At the rev-vdW-DF2 level, CH3OH adsorbed on Ir(111) precovered with 1.9 hfac per nm² (1.61 nm² cell, hfac: hexafluoroacetylacetonate) shows a closest O(ads)–Ir(surf) contact of 2.17 angstrom, a length of the C–H bond in the adsorbed state of 1.10 angstrom, a length of the C–O bond in the adsorbed state of 1.45 angstrom and a length of the O–H bond in the adsorbed state of 1.00 angstrom.